La2MgIr4Ga3 (P-4m2) by r2SCAN => optical reflectivity R at 450 nm 57 %, optical reflectivity R at 550 nm 51 %, optical reflectivity R at 633 nm 52 %, optical reflectivity R at 650 nm 52 %
Mg-Zn compound MgZn₄ (Cmcm) by r2SCAN => optical reflectivity R at 450 nm 84 %, optical reflectivity R at 550 nm 83 %, optical reflectivity R at 633 nm 82 %, optical reflectivity R at 650 nm 82 %
YPt6Al (P4/mmm) by r2SCAN => optical reflectivity R at 450 nm 62 %, optical reflectivity R at 550 nm 56 %, optical reflectivity R at 633 nm 54 %, optical reflectivity R at 650 nm 54 %
Nb-Au-Sn compound Nb₃AuSn (P2₁/m) by r2SCAN => optical reflectivity R at 450 nm 53 %, optical reflectivity R at 550 nm 55 %, optical reflectivity R at 633 nm 57 %, optical reflectivity R at 650 nm 58 %
YAgSb₂ (yttrium silver antimonide) (P4/nmm) by r2SCAN => optical reflectivity R at 450 nm 46 %, optical reflectivity R at 550 nm 46 %, optical reflectivity R at 633 nm 47 %, optical reflectivity R at 650 nm 47 %
Hf₂Al₄C₅ (hafnium aluminum carbide) (R3̄m) by r2SCAN => optical reflectivity R at 450 nm 23 %, optical reflectivity R at 550 nm 44 %, optical reflectivity R at 633 nm 40 %, optical reflectivity R at 650 nm 38 %
Mg3Rh4Zn (R-3m) by r2SCAN => optical reflectivity R at 450 nm 50 %, optical reflectivity R at 550 nm 49 %, optical reflectivity R at 633 nm 53 %, optical reflectivity R at 650 nm 55 %
HfZr3N (Cm) by r2SCAN => optical reflectivity R at 450 nm 54 %, optical reflectivity R at 550 nm 55 %, optical reflectivity R at 633 nm 55 %, optical reflectivity R at 650 nm 56 %
Sr2RhCu3Ge4 (P-4m2) by r2SCAN => optical reflectivity R at 450 nm 41 %, optical reflectivity R at 550 nm 59 %, optical reflectivity R at 633 nm 67 %, optical reflectivity R at 650 nm 68 %
AgSbSeS (P4/mmm) by r2SCAN => optical reflectivity R at 450 nm 60 %, optical reflectivity R at 550 nm 65 %, optical reflectivity R at 633 nm 60 %, optical reflectivity R at 650 nm 60 %
MoAs₂S (C2/m) by r2SCAN => optical reflectivity R at 450 nm 45 %, optical reflectivity R at 550 nm 45 %, optical reflectivity R at 633 nm 42 %, optical reflectivity R at 650 nm 42 %
CdBiSb (cadmium bismuth antimonide) (P3m1) by r²SCAN+rVV10 => optical reflectivity R at 450 nm 80 %, optical reflectivity R at 550 nm 78 %, optical reflectivity R at 633 nm 75 %, optical reflectivity R at 650 nm 76 %
Zr-V-Rh compound Zr₂VRh (P4/mmm) by r2SCAN => optical reflectivity R at 450 nm 47 %, optical reflectivity R at 550 nm 53 %, optical reflectivity R at 633 nm 58 %, optical reflectivity R at 650 nm 59 %
Cu-Au-Ga compound Cu₆Au₈Ga (R3̄) by r2SCAN => optical reflectivity R at 450 nm 57 %, optical reflectivity R at 550 nm 65 %, optical reflectivity R at 633 nm 78 %, optical reflectivity R at 650 nm 80 %
V-Rh-Ir compound V₂Rh₉Ir (P4/mmm) by r2SCAN => optical reflectivity R at 450 nm 76 %, optical reflectivity R at 550 nm 77 %, optical reflectivity R at 633 nm 75 %, optical reflectivity R at 650 nm 75 %
Zr-Pt-Ga compound Zr₃Pt₂Ga₄ (C2/m) by r2SCAN => optical reflectivity R at 450 nm 51 %, optical reflectivity R at 550 nm 51 %, optical reflectivity R at 633 nm 53 %, optical reflectivity R at 650 nm 54 %
Ca-Ag-Au compound Ca₂AgAu (Pmc2₁) by r2SCAN => optical reflectivity R at 450 nm 58 %, optical reflectivity R at 550 nm 60 %, optical reflectivity R at 633 nm 63 %, optical reflectivity R at 650 nm 64 %
Zr2PdGa (Amm2) by r2SCAN => optical reflectivity R at 450 nm 45 %, optical reflectivity R at 550 nm 52 %, optical reflectivity R at 633 nm 53 %, optical reflectivity R at 650 nm 53 %
Y-Zr-Cu compound YZrCu (Cmcm) by r2SCAN => optical reflectivity R at 450 nm 53 %, optical reflectivity R at 550 nm 55 %, optical reflectivity R at 633 nm 55 %, optical reflectivity R at 650 nm 55 %
NiTh₅Se₄ (nickel thorium selenide) (I4/m) by r²SCAN+rVV10 => optical reflectivity R at 450 nm 28 %, optical reflectivity R at 550 nm 44 %, optical reflectivity R at 633 nm 54 %, optical reflectivity R at 650 nm 56 %
Mg2CuAu3 (Cmmm) by r2SCAN => optical reflectivity R at 450 nm 73 %, optical reflectivity R at 550 nm 79 %, optical reflectivity R at 633 nm 79 %, optical reflectivity R at 650 nm 79 %
Ti6CS2 (C2/m) by r2SCAN => optical reflectivity R at 450 nm 50 %, optical reflectivity R at 550 nm 53 %, optical reflectivity R at 633 nm 54 %, optical reflectivity R at 650 nm 55 %
In2GaSn (Fm-3m) by r2SCAN => optical reflectivity R at 450 nm 91 %, optical reflectivity R at 550 nm 90 %, optical reflectivity R at 633 nm 90 %, optical reflectivity R at 650 nm 89 %
Ru-Ti-Ga compound Ru₂TiGa (P4/mmm) by r2SCAN => optical reflectivity R at 450 nm 57 %, optical reflectivity R at 550 nm 54 %, optical reflectivity R at 633 nm 50 %, optical reflectivity R at 650 nm 49 %
Mg5AuIn2 (Pbam) by r2SCAN => optical reflectivity R at 450 nm 82 %, optical reflectivity R at 550 nm 82 %, optical reflectivity R at 633 nm 82 %, optical reflectivity R at 650 nm 82 %
TiNb₂Si₂ (titanium niobium silicide) (P4/mbm) by r2SCAN => optical reflectivity R at 450 nm 46 %, optical reflectivity R at 550 nm 49 %, optical reflectivity R at 633 nm 56 %, optical reflectivity R at 650 nm 57 %
ScPt2Zn4 (P42/mnm) by r2SCAN => optical reflectivity R at 450 nm 53 %, optical reflectivity R at 550 nm 53 %, optical reflectivity R at 633 nm 61 %, optical reflectivity R at 650 nm 62 %
Ba-Au-In compound Ba₂AuIn₅ (Cmcm) by r2SCAN => optical reflectivity R at 450 nm 60 %, optical reflectivity R at 550 nm 57 %, optical reflectivity R at 633 nm 58 %, optical reflectivity R at 650 nm 59 %
Ca-Ir-Ag-Sn compound Ca₂Ir₃AgSn₄ (P4̄m2) by r2SCAN => optical reflectivity R at 450 nm 43 %, optical reflectivity R at 550 nm 53 %, optical reflectivity R at 633 nm 61 %, optical reflectivity R at 650 nm 64 %
Pd-Zn-Bi compound Pd₆Zn₂Bi (C2/m) by r2SCAN => optical reflectivity R at 450 nm 55 %, optical reflectivity R at 550 nm 61 %, optical reflectivity R at 633 nm 66 %, optical reflectivity R at 650 nm 66 %
RhPt3Sn4 (P2/m) by r2SCAN => optical reflectivity R at 450 nm 54 %, optical reflectivity R at 550 nm 53 %, optical reflectivity R at 633 nm 57 %, optical reflectivity R at 650 nm 58 %
LaYSb2 (R-3m) by r²SCAN+rVV10 => optical reflectivity R at 450 nm 38 %, optical reflectivity R at 550 nm 38 %, optical reflectivity R at 633 nm 37 %, optical reflectivity R at 650 nm 37 %